* Tl3ScSe3 (space group P21/m): DD-r²SCANH with spin-orbit coupling calculated E_gap 1.0 eV
* PbZr2C MAX phase: r2SCAN meta-GGA rigidity modulus 77 GPa, elastic modulus 191 GPa
* Pd3Ni8As4 (space group Fm-3m): r2SCAN meta-GGA mean interband contribution to Im ε between 800 and 2500 nm 51.2, average C_abs/V of a small sphere in water (λ = 700–1350 nm) 4.3 μm² per μm³, average C_abs/V of a small sphere in water (λ = 400–700 nm) 17.4 μm² per μm³
* Ta5Ga3 (space group I4/mcm), (100) surface: r2SCAN meta-GGA work function Φ 3.7 eV
* Ti2CaBaO6 (space group Amm2): HSE06 with spin-orbit coupling where it matters, averaged at 300 K, over all directions average effective mass of holes with the HSE06 hybrid functional 1.44 mₑ
* ZrSc3N4 (space group Cmmm): r2SCAN meta-GGA atomic volume 12 Å^3/atom
* CrB-type ScSi: Meep, on r²SCAN wire-grid extinction ratio (ER) at λ = 193 nm 22.0 dB, wire-grid transmission for the passed polarisation at 193 nm 33 %
* La3ZnO (space group Imma): r2SCAN meta-GGA line resistivity at 8 nm linewidth and 300 K (square cross-section, r2SCAN with any spin-orbit coupling correction) 108.6 micro-ohm cm, τ_Drude (300 K, r2SCAN, SOC-corrected where applicable) 6.0 fs, resistivity due to phonon scattering at 77 K, calculated with Ziman's formula 19.63 micro-ohm cm, plasma frequency (r2SCAN, with any SOC correction) 2.97 eV, (1/ρ)(dρ/dT) of the phonon-limited resistivity at 300 K in r2SCAN with any SOC correction 0.348 % per K, ρ_max/ρ_min over directions (r2SCAN, SOC-corrected where applicable) 1.13